Compound  Space group  System  Theory  Remark  Result
Cl diffusion along the coincidence interface of Ir(111) with N-terminated wurtzite AlN(000-1)  -  4:3 surface unit cells, twist angle 30°, in-plane strain in AlN of 1% and 1%  RPBE  the same calculation in r2SCAN missed its lab check; an idealized interface  diffusion activation energy along [$\bar{1}$01], including any defect formation 1.51 eV; diffusion activation energy along [1$\bar{2}$1], including any defect formation 1.51 eV; activation energy in the easiest direction minus the bulk value -1.47 eV; effective boundary activation energy with segregation, Q$_{gb}$ + E$_{seg}$, minus the bulk activation energy (lowest-Q direction) -4.08 eV
surface step RuCl₂(CO)₃* + H* → RuCl(CO)₃* + HCl* on the Al-terminated RuAl(100) surface carrying 13.0 preadsorbed H per nm²  -  1.07 nm² cell  optB88-vdW//rev-vdW-DF2  the same calculation in rev-vdW-DF2 missed its lab check on clean surfaces' barriers; the layer rearranges into a higher form than its reference, and a lower one may exist; it may split as it lands; only an estimate, as no saddle converged  energy barrier measured from the isolated adsorbed reactants 2.35 eV
amorphous In-Ga-Zn oxide (In:Ga:Zn = 5:1:3)  -  metal with a share of the trapped electrons at interstitial H (charge -1; with two electrons trapped on metals)  LAK ΔSCF on r2SCAN geometries  not checked against measurements; a learned potential made the glass; without the cell's charged background, about 0.2 eV higher per unit of positive charge; most sites may ionize in a larger cell; some sites aren't minima in HSE06; most sites include a lasting rearrangement of the glass; most sites are probably less stable than at charge +1  In 3d binding energy minus its mean value in the defect-free film (averaged over 32 In sites) -0.47 eV; In 3d XPS binding-energy shift from the element's average in the defect-free film (lowest of 32 sites occupied by In) -0.98 eV; In 3d BE shift vs. the defect-free film's In mean (highest of 32 sites occupied by In) 0.07 eV; mean In 3d core-level binding-energy shift over the 8 sites bonded to 3 O (relative to the In mean in the defect-free film) -0.40 eV; mean In 3d core-level binding-energy shift over the 17 sites bonded to 4 O (relative to the In mean in the defect-free film) -0.53 eV; mean In 3d core-level binding-energy shift over the 7 sites bonded to 5 O (relative to the In mean in the defect-free film) -0.41 eV
surface reaction Si$_2$H$_6$* → SiH$_3$SiH$_2$* + H* on the (111) face of NiSi with mixed Ni–Si termination and 1.9 preadsorbed OCH(CH3)CH2N(CH3)2 per nm²  -  1.54 nm² cell, dmap: 1-dimethylamino-2-propoxide  optB88-vdW//rev-vdW-DF2  not checked against measurements; an adsorbed state may be short-lived; the layer rearranges into a lower form than its reference; the layer has a lower arrangement that the search missed  energy of reaction with all species adsorbed separately -1.25 eV
a parallel bilayer of H-WTe2 in AbA AbA stacking  -  sites lettered from the bottom, anions in capitals  rev-vdW-DF2  not checked against measurements; sensitive to the choice of valence shells  relative stacking energy (AbA BcB set to zero) 89.13 meV per unit cell; spacing of the atomic planes bounding the van der Waals gap 4.175 Å
HfZrO4  Pc  C on O's site next to F on O's site, polar orthorhombic phase, Hf and Zr in alternate (001) planes, charge 0, spin 1/2, on the O site with 1 Hf and 2 Zr at a mean 2.11 Å and the O site with 2 Hf and 2 Zr at a mean 2.19 Å, about C1 symmetry, nucleus: O with 2 Zr at 2.00 to 2.19 Å and 1 Hf at 2.16 Å, 2.81 Å from the atom with the most spin  PBEsol on HSE06 geometries  this charge is never the stable one  isotropic hyperfine interaction with the oxygen-17 nucleus -7.00 MHz; A$_{dip}$(¹⁷O) (A∥ = A$_{iso}$ + 2A_dip) -3.52 MHz; electric quadrupole interaction constant eQV_zz/h of O-17 1.23 MHz; local spin population from Voronoi analysis 0.023 electrons
one Nb atom on free-standing monolayer 1T-TiS2 with one S vacancy in the upper face  -  -  r2SCAN+rVV10  not checked against measurements; assumes that the spin changes freely; a lower state that displaces an atom of the sheet isn't counted; a site away from the opening is lower  through-plane migration barrier across the sheet from the deepest site 1.56 eV
β-Ga$_2$O$_3$  -  Ti–Li defect pair (TiGa–LiGa), charge +1, spin 1, on the Ga site with 4 O at a mean 1.84 Å and the Ga site with 6 O at a mean 2.00 Å, about C1 symmetry, nucleus: O with 2 Ga at 1.89 to 2.01 Å and 1 Li at 1.93 Å, with the most spin  PBEsol on HSE06 geometries  -  isotropic hyperfine interaction with the oxygen-17 nucleus -16.4 MHz; A$_{dip}$(¹⁷O) (A∥ = A$_{iso}$ + 2A_dip) -47.7 MHz; electric quadrupole interaction constant eQV_zz/h of O-17 -7.88 MHz; local spin population from Voronoi analysis 0.628 electrons
N at the Σ9 symmetric tilt GB in fcc Rh with boundary plane (114) and tilt axis [1$\bar{1}$0]  -  0.82 solute atoms/nm²  PBEsol  the same calculation in r2SCAN missed its lab check  minimum segregation energy over all sites, relative to the most stable bulk Rh site (negative if bound) -1.08 eV
gaseous TeH(NMe2)  -  name: (dimethylamido)hydridotellurium  PBE0-D3(BJ)//ωB97X-D3(BJ)  not checked against measurements; the ion is at best metastable  IE_ad 7.37 eV
amorphous HfO2 with 6.7 F per nm²  -  surface Hf atom (bonded to 3 O and 4 F, and to Cl of the adsorbate; 2.7 Å below the adsorbate-free surface's top heavy atom) beside intact adsorbed HCl, coverage 0.84 per nm²  HSE06 ΔSCF on r2SCAN+rVV10 geometries  its lab check passed, but had no case like this; one small patch, and a learned potential made the glass; the surface is metastable, as it has a lower form; its calibration, in a metal, may not carry over; at best metastable, as a reacted form is lower; less sure for a transition metal in a compound  binding energy E$_b$ of the hafnium 4f7/2 level with respect to the vacuum level of the surface without adsorbates (calibrated to one measured line) 22.86 eV
bare Ru(10-10)  -  ordered monolayer of the thiol C4H10S (R-SH → RS* + ½ H2, R = butyl), 3.49 molecules per nm², 2 per cell  rev-vdW-DF2  not checked against measurements  energy of reaction per attached molecule starting from the unfunctionalised substrate and the gas (negative if downhill) -2.63 eV; SAM formation energy per area vs the unfunctionalized surface and gas-phase precursor (favorable when negative) -9.2 eV/nm²; φ (uncoated substrate) 5.08 eV
cubic Y2O3  Ia-3  Al on Y's site next to interstitial H, charge +2, spin 1/2, on the Y site with 6 O at a mean 2.28 Å, about C1 symmetry, nucleus: O with 3 Y at 2.25 to 2.35 Å, with the most spin  HSE06  -  net p-electron spin within the atom's projector augmented-wave sphere 0.669 electrons
amorphous 1:3:2 indium-gallium-zinc oxide  -  O atom (bonded to 2 In, 1 Ga and 1 Zn; 2.79 Å from the defect) at an O vacancy holding one H (charge +1; as H on metal; the missing O was bonded to 2 In, 1 Ga and 1 Zn; nearest metals In at 2.0 Å, Zn at 2.1 Å, In at 2.4 Å, Ga at 3.0 Å and Ga at 3.3 Å)  r²SCAN  such values missed their lab check; a learned potential made the glass  ¹⁷O C_Q 3.31 MHz; asymmetry parameter η of the electric field gradient tensor 0.48
In-Zn-O in the amorphous phase (In:Zn at. ratio 5:1)  -  O atom (bonded to 2 In and 2 Zn; 3.19 Å from the defect) at an O vacancy (charge 0; the missing O was bonded to 2 In and 1 Zn; nearest metals Zn at 1.7 Å, In at 2.1 Å, In at 2.5 Å, Zn at 2.7 Å and In at 3.0 Å)  HSE06 on r2SCAN geometries  such values missed their lab check; a learned potential made the glass; it may ionize in a larger cell  ¹⁷O C_Q -3.35 MHz
Ir dissolved interstitially in a-SiCN:H with 21% H  -  0 charge state, average over supercells  r2SCAN+rVV10 on r2SCAN geometries  not checked against measurements; the glass is a bond-switching model; charge or spin leaves the guest in some cells; the guest binds to a flaw of the glass in some cells; the glass settles at the lowest site, which raises the barrier; a lower path may be missing  overall barrier to travel 10 Å from the most stable position 5.16 eV
dissociation of adsorbed MoO$_2$Cl$_2$ into adsorbed MoO$_2$Cl and Cl on B-precovered Mo(321) (16.2 B atoms per nm²)  -  supercell area of 1.11 nm²  harmonic transition-state theory on optB88-vdW//rev-vdW-DF2  the same calculation in rev-vdW-DF2 missed its lab check on clean surfaces' barriers; the barrier may be far too high, as the path may not begin at the reactant's lowest pose; the search may have missed a lower arrangement of the layer; may be too fast, as any rise to the separated fragments isn't counted  log10 of the reaction probability per incident gas molecule at 300 °C 0.0
first transition state in the aqueous cleavage of the Ge-O bond of Ge(OH)3-OSiH3 (a cluster model of SiGe's oxide) by OH⁻  -  6 further explicit waters, etchant at 1 mol/L, associative path; at this point: Ge-O forms  B3LYP-D4/C-PCM  -  internuclear distance of the scissile Ge–O bond to the leaving group 1.810 Å; magnitude of the imaginary frequency ν‡ 90 1/cm; forming Ge–O bond distance 2.399 Å; angle between the forming bond and the leaving-group bond 175 degrees
4H-SiC  -  Be atom occupying a Si lattice site (BeSi), 4H polytype, charge -1, Cs symmetry, local vibrational mode: the highest of 3, in a phonon gap  r²SCAN  its lab check passed, but had no case like this  harmonic vibrational frequency 710 1/cm
Mg-doped m-Hf$_{0.25}$Zr$_{0.75}$O$_2$ (P21/c), 6.25 cat% Mg, with 3.12% compensating O vacancies  -  0 GPa, Zr$_{23}$Hf$_7$Mg$_2$O$_{62}$ quasirandom supercell, single configuration  r2SCAN+rVV10  -  crystal density 6.555 g/cm3; effective polar phonon frequency ω$_{eff}$ 349 1/cm
amorphous 1:4:1 indium-gallium-zinc oxide  -  O atom (bonded to 2 Ga and 1 Zn at 1.83 to 1.98 Å), quenched structure 8, no defects  r²SCAN  such values missed their lab check; a learned potential made the glass  ¹⁷O C_Q 5.34 MHz; asymmetry parameter η of the electric field gradient tensor 0.83
dissociation of adsorbed IrF$_6$ into adsorbed IrF$_5$ and F on B-precovered Ir(111) (21.3 B atoms per nm²)  -  supercell area of 1.03 nm²  harmonic transition-state theory on rev-vdW-DF2  this method missed its lab check on clean surfaces' barriers; the surface itself rearranges; an adsorbed state may be short-lived; the search may have missed a lower arrangement of the layer; may be too fast, as any rise to the separated fragments isn't counted  log10 of the forward rate constant in s⁻¹ at 200 °C 12.0; log10 of the forward rate constant in s⁻¹ at 300 °C 12.1; log10 of the forward rate constant in s⁻¹ at 400 °C 12.2
non-crystalline InGaZnO$_4$ formed by cooling at 3 kelvin per picosecond  -  nearest metal to an H on metal at interstitial H (charge -1)  r2SCAN ΔSCF  not checked against measurements; a learned potential made the glass; some sites include a lasting rearrangement of the glass; most sites probably have a lower form  1-standard-deviation spread of the Ga 2p XPS chemical shift over the 7 sites at which that atom is gallium 0.12 eV; 1-standard-deviation spread of the Zn 2p XPS chemical shift over the 16 sites at which that atom is zinc 0.22 eV
W(CH$_3$)$_6$* dissociation to W(CH$_2$)(CH$_3$)$_5$* + H* over H-precovered (7.2 nm⁻²), Si-terminated tetragonal WSi$_2$(112)  -  supercell area of 1.24 nm²  rev-vdW-DF2  this method missed its lab check on clean surfaces' barriers; only an estimate, as no saddle converged  transition-state energy relative to the adsorbed reactant 0.74 eV